Al2NP (space group P-4m2), (100) surface, 16.0 Å film | DFT (r2SCAN) | mean nearest-neighbour (NN) spacing 2.049 Å | film thickness (nucleus to nucleus) 14.88 Å | shortest nearest-neighbor distance 1.870 Å
Ni2Fe3, (001)-oriented film, about 13 Å thick ({100} on the underlying tetragonal axes), with Pt for the outermost Ni | DFT (PBEsol) | mean nearest-neighbour (NN) spacing 2.456 Å | vertical distance between the top and bottom atoms 12.26 Å | nearest-neighbour distance from a substitution site to the rest of the slab 2.526 Å
AlN, (10-10)-oriented film, about 8 Å thick, with In for the outermost Al | DFT (PBEsol) | mean nearest-neighbour (NN) spacing 1.900 Å | vertical distance between the top and bottom atoms 6.593 Å | nearest-neighbour distance from a substitution site to the rest of the slab 2.070 Å
AgZrGe (space group I4/mmm), (001) slab, 14.3 Å film | DFT (PBEsol) | mean nearest-neighbour (NN) spacing 2.732 Å | film thickness (nucleus to nucleus) 11.84 Å | shortest nearest-neighbor distance 2.714 Å
MoHfP (space group P-62m), (10-10) slab, 18.0 Å film | DFT (PBE) | mean nearest-neighbour (NN) spacing 2.564 Å | film thickness (nucleus to nucleus) 16.46 Å | shortest nearest-neighbor distance 2.420 Å
rhombohedral Bi (space group R-3m), (0001) slab, 7.8 Å film | DFT (PBEsol) | mean nearest-neighbour (NN) spacing 3.066 Å | film thickness (nucleus to nucleus) 5.560 Å | shortest nearest-neighbor distance 3.066 Å
Nb, (111) film, about 8 Å thick, with Ag for the outermost Nb | DFT (PBEsol) | mean nearest-neighbour (NN) spacing 2.695 Å | vertical distance between the top and bottom atoms 7.396 Å | nearest-neighbour distance from a substitution site to the rest of the slab 2.725 Å
NiCoFe2 (space group Pmma), (100) slab, 5.3 Å film | DFT (PBEsol) | mean nearest-neighbour (NN) spacing 2.444 Å | film thickness (nucleus to nucleus) 3.534 Å | shortest nearest-neighbor distance 2.430 Å
BiCdO2Br (space group P21/m), (010) slab, 8.4 Å film | DFT (PBEsol) | mean nearest-neighbour (NN) spacing 2.240 Å | film thickness (nucleus to nucleus) 6.613 Å | shortest nearest-neighbor distance 2.078 Å
body-centered cubic Ta, (110) slab, 9.3 Å film | DFT (PBEsol) | mean nearest-neighbour (NN) spacing 2.763 Å | film thickness (nucleus to nucleus) 6.764 Å | shortest nearest-neighbor distance 2.763 Å
Hf3S4 (space group C2/m), (001) surface, 11.2 Å film | DFT (PBEsol) | mean nearest-neighbour (NN) spacing 2.515 Å | film thickness (nucleus to nucleus) 8.854 Å | shortest nearest-neighbor distance 2.458 Å
NiPdGe2 (space group Pmc21), (010) slab, 18.0 Å film | DFT (PBEsol) | mean nearest-neighbour (NN) spacing 2.395 Å | film thickness (nucleus to nucleus) 16.75 Å | shortest nearest-neighbor distance 2.348 Å